Computed values

* MgZn2P2 (P42/nmc): LAK atomic volume 20 A^3/atom
* Sr2ZnAs2 (Pmmn): r2SCAN atomic volume 27 A^3/atom
* LiFeO2 (Pna21): PBE atomic volume 11 A^3/atom
* rhombohedral nickel indium selenide Ni$_3$In$_2$Se$_2$ (R$\bar{3}$m): r2SCAN atomic volume 17 A^3/atom
* monoclinic silver tin selenide Ag$_2$SnSe$_3$ (Cc): r2SCAN+rVV10 atomic volume 26 A^3/atom
* Ca3Mn2B10 (P2/m): r2SCAN atomic volume 10 A^3/atom
* orthorhombic cesium silver aluminum carbide Cs$_2$AgAlC$_6$ (Amm2): r2SCAN atomic volume 23 A^3/atom
* orthorhombic beryllium iron fluoride BeFeF$_4$ (Cmcm): r2SCAN+U atomic volume 12 A^3/atom
* NiMn2P3O9F3 (P212121): r2SCAN+rVV10 atomic volume 12 A^3/atom
* monoclinic strontium calcium tin selenide Sr$_2$CaSnSe$_4$ (Cm): r2SCAN atomic volume 29 A^3/atom
* orthorhombic CrB$_3$O$_6$ (Fdd2): PBE atomic volume 9 A^3/atom
* triclinic magnesium nickel manganese oxide Mg$_2$NiMn$_3$O$_8$ (P$\bar{1}$): r2SCAN atomic volume 10 A^3/atom
* trigonal SBr$_2$ (P3$_1$): r2SCAN+D4 atomic volume 32 A^3/atom
* rhombohedral cesium strontium cobalt oxide CsSrCo$_4$O$_7$ (R3): r2SCAN+U atomic volume 15 A^3/atom
* hexagonal terbium platinum arsenide TbPtAs (P6$_3$mc): r2SCAN atomic volume 20 A^3/atom
* monoclinic lithium manganese sulfide LiMnS$_2$ (C2/m): r2SCAN atomic volume 16 A^3/atom